Calculated properties

formula & symmetry & case & functional & remark & E_surf [J m-2] \\
\hline
cubic MoGe (001) surface & P2_13 & 10.0 Å film & DFT-PBE & - & 1.7 \\
C49 TiSi2 (001) surface & - & 7.2 Å film & PET-OMAD-S (machine-learned potential) & - & 1.9 \\
vacancy-ordered double perovskite Cs2TeI6 (111) surface & - & 6.7 Å film & MACE-MPA-0 (machine-learned potential) & - & 0.0 \\
tetragonal Hf2CN (110) surface & P4/mmm & 9.1 Å film & LDA (VWN) & doubtful: it includes the strain energy of another functional's geometry & 1.9 \\
FeB-type HfSi (100) surface & Pnma & 6.8 Å film & DFT (LDA) & - & 2.8 \\
rutile CrO2 (100) surface & - & 4.4 Å film & vdW-DF-cx & doubtful: it includes the strain energy of another functional's geometry & 1.4 \\
trigonal MgSiN2 (11-20) surface & P3m1 & 6.2 Å film & DFT-PBE & - & 0.9 \\
CuNiTe2 & P-3m1 & (10-10) surface, 10.8 Å film & DFT-PBE & - & 0.4 \\
anti-NiAs-type NbN (10-10) surface & - & 12.9 Å film & DFT (LDA) & doubtful: it includes the strain energy of another functional's geometry & 2.9 \\
RuO2 & Pa-3 & (110) surface, 6.8 Å film & DFT-PBE & doubtful: it includes the strain energy of another functional's geometry & 1.6 \\
monoclinic HfNb3Ti2C6 (100) surface & C2/m & 19.9 Å film & DFT (LDA) & doubtful: it includes the strain energy of another functional's geometry & 2.0 \\
orthorhombic TiSnS4 (110) surface & Imma & 10.2 Å film & DFT (LDA) & doubtful: it includes the strain energy of another functional's geometry & 0.4 \\
monoclinic Pd2Ni5 (100) surface & C2/m & 12.5 Å film & DFT (LDA) & - & 2.4 \\
trigonal Ga2AlAs3 (11-20) surface & P3m1 & 10.1 Å film & PET-OMat-S (machine-learned potential) & - & 0.6 \\
rhombohedral TlAlSSe (11-20) surface & R3m & 7.3 Å film & DFT-r2SCAN & doubtful: it includes the strain energy of another functional's geometry & 0.0 \\
HfNbCrN3 & P3m1 & (11-20) surface, 4.8 Å film & DFT-r2SCAN & doubtful: it includes the strain energy of another functional's geometry & 2.6 \\